Simulation summary

Task: estimate the HSE result for monoclinic F6 K3 Tb1 [P2₁/c, No. 14] (remark: with a line 71% as strong at 206 cm⁻¹).
Answer: dominant Raman peak frequency from the HSE06 hybrid functional 461 cm-1

Task: estimate the HSE result for orthorhombic BaCl₂ [Pnma, No. 62] (remark: with a line 91% as strong at 173 cm⁻¹).
Answer: dominant Raman peak frequency from the HSE06 hybrid functional 122 cm-1